seventh transition state in the aqueous cleavage of the Si-N bond of Si(NH2)3-NHSi(OH)3 (a cluster model of silicon nitride) by HF with H3O⁺, 3 further explicit waters, etchant at 1 mol/L, its parts already together, associative path; at this point: H transfer / ωB97M-V/SMD//B3LYP-D4 / Si(central)–N(leaving) Wiberg index: 0.46 / q<sub>IAO</sub>(central Si): 1.78 e / IAO charge on the leaving N: -0.95 e
the second intermediate in the aqueous cleavage of the Si-N bond of Si(NH2)3-NH2 (a cluster model of silicon nitride) by H3PO4 with H3O⁺, 3 further explicit waters, etchant at 1 mol/L, its parts already together, associative path; at this point: adduct / ωB97M-V/SMD//B3LYP-D4 / Si(central)–N(leaving) Wiberg index: 0.77 / q<sub>IAO</sub>(central Si): 1.74 e / IAO charge on the leaving N: -0.99 e / Wiberg bond order (WBO) of the new silicon–oxygen bond: 0.43
the third intermediate in the aqueous cleavage of the Si-N bond of SiH(NH2)2-NHSiH3 (a cluster model of hydrogen-rich nitride or polysilazane) by HF with H3O⁺, 3 further explicit waters, etchant at 1 mol/L, its parts already together, associative path; at this point: adduct / ωB97M-V/SMD//B3LYP-D4 / Si(central)–N(leaving) Wiberg index: 0.44 / q<sub>IAO</sub>(central Si): 1.57 e / IAO charge on the leaving N: -0.94 e
third intermediate in the aqueous cleavage of the Si-N bond of SiF3-NHSiH3 (a cluster model of silicon nitride) by HF, 3 further explicit waters, etchant at 1 mol/L, associative path; at this point: adduct / ωB97M-V/SMD//B3LYP-D4 / Si(central)–N(leaving) Wiberg index: 0.44 / q<sub>IAO</sub>(central Si): 1.99 e / IAO charge on the leaving N: -0.94 e / Wiberg bond order (WBO) of the new silicon–oxygen bond: 0.40
the second transition state in the aqueous cleavage of the Si-N bond of Si(NH2)3-N(CH3)2 (a cluster model of SiCN) by water, 3 further explicit waters, in pure water, associative path; at this point: Si-N breaks / ωB97M-V/SMD//B3LYP-D4 / Si(central)–N(leaving) Wiberg index: 0.13 / q<sub>IAO</sub>(central Si): 1.77 e / IAO charge on the leaving N: -0.51 e
the second intermediate in the aqueous cleavage of the Si-N bond of SiF3-NHSiH3 (a cluster model of silicon nitride) by OH⁻, 3 further explicit waters, etchant at 1 mol/L, associative path; at this point: adduct / ωB97M-V/SMD//B3LYP-D4 / Si(central)–N(leaving) Wiberg index: 0.43 / q<sub>IAO</sub>(central Si): 1.99 e / IAO charge on the leaving N: -0.96 e / Wiberg bond order (WBO) of the new silicon–oxygen bond: 0.82
third intermediate in the aqueous cleavage of the Si-N bond of Si(OH)F2-NHSiH3 (a cluster model of silicon nitride) by F⁻, 3 further explicit waters, etchant at 1 mol/L, associative path; at this point: adduct / ωB97M-V/SMD//B3LYP-D4 / Si(central)–N(leaving) Wiberg index: 0.37 / q<sub>IAO</sub>(central Si): 1.92 e / IAO charge on the leaving N: -0.93 e
third intermediate in the aqueous cleavage of the Si-N bond of SiF3-NHSiH3 (a cluster model of silicon nitride) by H2F3⁻, 3 further explicit waters, etchant at 1 mol/L, associative path; at this point: adduct / ωB97M-V/SMD//B3LYP-D4 / Si(central)–N(leaving) Wiberg index: 0.43 / q<sub>IAO</sub>(central Si): 1.98 e / IAO charge on the leaving N: -0.94 e / Wiberg bond order (WBO) of the new silicon–oxygen bond: 0.44
second intermediate in the aqueous cleavage of the Si-N bond of Si(NH2)3-N(SiH3)2 (a cluster model of silicon nitride) by HF with HCl, 3 further explicit waters, etchant at 1 mol/L, its parts already together, associative path; at this point: adduct / ωB97M-V/SMD//B3LYP-D4 / Si(central)–N(leaving) Wiberg index: 0.68 / q<sub>IAO</sub>(central Si): 1.74 e / IAO charge on the leaving N: -1.34 e / Wiberg bond order (WBO) of the new silicon–oxygen bond: 0.77
first transition state (TS1) along the pathway by which H<sub>3</sub>PO<sub>4</sub> breaks the Si–N bond of Si(CH<sub>3</sub>)(OH)<sub>2</sub>-NHSiH<sub>3</sub> (a cluster representing SiCN) in water, 3 further explicit waters, etchant at 1 mol/L, associative path; at this point: Si-O forms / ωB97M-V/SMD//B3LYP-D4 / Si(central)–N(leaving) Wiberg index: 0.49 / q<sub>IAO</sub>(central Si): 1.77 e / IAO charge on the leaving N: -0.94 e / WBI of the forming Si–O bond: 0.16
first TS of Si-N bond scission by HF in aqueous solution (Si(OH)<sub>3</sub>-NHSiF<sub>3</sub> cluster model of silicon nitride), 3 further explicit waters, etchant at 1 mol/L, associative path; at this point: Si-F forms and 2 H transfers / ωB97M-V/SMD//B3LYP-D4 / Si(central)–N(leaving) Wiberg index: 0.64 / q<sub>IAO</sub>(central Si): 1.88 e / IAO charge on the leaving N: -1.23 e / WBI of the forming Si–F bond: 0.24
first intermediate on the aqueous Si–N cleavage pathway for H<sub>3</sub>PO<sub>4</sub>-assisted water attack on the silicon nitride cluster Si(NHSiH<sub>3</sub>)<sub>2</sub>(OH)-NHSiH<sub>3</sub>, 3 further explicit waters, etchant at 1 mol/L, associative path; at this point: adduct / ωB97M-V/SMD//B3LYP-D4 / Si(central)–N(leaving) Wiberg index: 0.39 / q<sub>IAO</sub>(central Si): 1.74 e / IAO charge on the leaving N: -0.93 e
the second intermediate in the aqueous cleavage of the Si-N bond of Si(NH2)3-NHSiH3 (a cluster model of silicon nitride) by water (helped by acetic acid), 3 further explicit waters, etchant at 1 mol/L, associative path; at this point: adduct / ωB97M-V/SMD//B3LYP-D4 / Si(central)–N(leaving) Wiberg index: 0.70 / q<sub>IAO</sub>(central Si): 1.71 e / IAO charge on the leaving N: -1.16 e / Wiberg bond order (WBO) of the new silicon–oxygen bond: 0.55
the second transition state in the aqueous cleavage of the Si-N bond of Si(OSi(OH)3)(OH)2-NHSiH3 (a cluster model of nitride with silica on it) by HF2⁻, 3 further explicit waters, etchant at 1 mol/L, associative path; at this point: 2 H transfers / ωB97M-V/SMD//B3LYP-D4 / Si(central)–N(leaving) Wiberg index: 0.61 / q<sub>IAO</sub>(central Si): 1.87 e / IAO charge on the leaving N: -1.09 e
first intermediate in the aqueous cleavage of the Si-N bond of Si(NH2)3-NH2 (a cluster model of silicon nitride) by OH⁻ with N(CH3)4⁺, 3 further explicit waters, etchant at 1 mol/L, its parts already together, associative path; at this point: adduct / ωB97M-V/SMD//B3LYP-D4 / Si(central)–N(leaving) Wiberg index: 0.70 / q<sub>IAO</sub>(central Si): 1.70 e / IAO charge on the leaving N: -1.01 e / Wiberg bond order (WBO) of the new silicon–oxygen bond: 0.52
third intermediate in the aqueous cleavage of the Si-N bond of Si(OSiH3)(NH2)2-NHSiH3 (a cluster model of silicon oxynitride) by H3PO4, 3 further explicit waters, etchant at 1 mol/L, associative path; at this point: adduct / ωB97M-V/SMD//B3LYP-D4 / Si(central)–N(leaving) Wiberg index: 0.68 / q<sub>IAO</sub>(central Si): 1.75 e / IAO charge on the leaving N: -1.20 e
first Si-N cleavage intermediate (silicon nitride cluster model Si(NH<sub>2</sub>)<sub>2</sub>(OH)-N(SiH<sub>3</sub>)<sub>2</sub>, etching species HF<sub>2</sub>⁻, aqueous), 3 further explicit waters, etchant at 1 mol/L, associative path; at this point: adduct / ωB97M-V/SMD//B3LYP-D4 / Si(central)–N(leaving) Wiberg index: 0.65 / q<sub>IAO</sub>(central Si): 1.79 e / IAO charge on the leaving N: -1.34 e / Wiberg bond order (WBO) of the new silicon–fluorine bond: 0.48
second intermediate in the aqueous cleavage of the Si-N bond of Si(OH)2F-NHSiH3 (a cluster model of silicon nitride) by acid hydrolysis with H3O⁺, 3 further explicit waters, etchant at 1 mol/L, associative path; at this point: adduct / ωB97M-V/SMD//B3LYP-D4 / Si(central)–N(leaving) Wiberg index: 0.41 / q<sub>IAO</sub>(central Si): 1.91 e / IAO charge on the leaving N: -0.93 e
fifth intermediate in the aqueous cleavage of the Si-N bond of Si(NHSiH3)F2-NHSiH3 (a cluster model of silicon nitride) by HF with H3O⁺, 3 further explicit waters, etchant at 1 mol/L, its parts already together, associative path; at this point: adduct / ωB97M-V/SMD//B3LYP-D4 / Si(central)–N(leaving) Wiberg index: 0.46 / q<sub>IAO</sub>(central Si): 1.91 e / IAO charge on the leaving N: -0.93 e / Wiberg bond order (WBO) of the new silicon–oxygen bond: 0.54
third saddle point on the path by which the HF2⁻ anion cleaves the Si–N bond of the silicon nitride model compound SiF3-NHSi(OH)3 in water, 3 further explicit waters, etchant at 1 mol/L, associative path; at this point: Si-O forms / ωB97M-V/SMD//B3LYP-D4 / Si(central)–N(leaving) Wiberg index: 0.48 / q<sub>IAO</sub>(central Si): 2.05 e / IAO charge on the leaving N: -0.98 e / WBI of the forming Si–O bond: 0.04
the third transition state in the aqueous cleavage of the Si-N bond of Si(OSi(OH)3)(OH)2-NHSiH3 (a cluster model of nitride with silica on it) by acid hydrolysis with H3O⁺, 3 further explicit waters, etchant at 1 mol/L, associative path; at this point: Si-N breaks / ωB97M-V/SMD//B3LYP-D4 / Si(central)–N(leaving) Wiberg index: 0.21 / q<sub>IAO</sub>(central Si): 1.91 e / IAO charge on the leaving N: -0.97 e
the second intermediate in the aqueous cleavage of the Si-N bond of Si(NH2)3-NHCH3 (a cluster model of SiCN) by acid hydrolysis with H3O⁺, 3 further explicit waters, etchant at 1 mol/L, associative path; at this point: adduct / ωB97M-V/SMD//B3LYP-D4 / Si(central)–N(leaving) Wiberg index: 0.43 / q<sub>IAO</sub>(central Si): 1.73 e / IAO charge on the leaving N: -0.61 e / Wiberg bond order (WBO) of the new silicon–oxygen bond: 0.73
fifth intermediate in the aqueous cleavage of the Si-N bond of Si(NH2)2(OH)-NHSiH3 (a cluster model of silicon nitride) by H2F3⁻, 3 further explicit waters, etchant at 1 mol/L, associative path; at this point: adduct / ωB97M-V/SMD//B3LYP-D4 / Si(central)–N(leaving) Wiberg index: 0.41 / q<sub>IAO</sub>(central Si): 1.83 e / IAO charge on the leaving N: -0.95 e
the fifth intermediate in the aqueous cleavage of the Si-N bond of Si(NH2)3-NHSiH3 (a cluster model of silicon nitride) by acetic acid, 3 further explicit waters, etchant at 1 mol/L, associative path; at this point: adduct / ωB97M-V/SMD//B3LYP-D4 / Si(central)–N(leaving) Wiberg index: 0.40 / q<sub>IAO</sub>(central Si): 1.70 e / IAO charge on the leaving N: -0.92 e